First-principles data

Calculations on CuInGa4Te8 [P-42m] (at 600 K) with r²SCAN+rVV10 yield a frequency below which heat is carried (50%) of 32 cm-1 and a frequency below which heat is carried (90%) of 64 cm-1.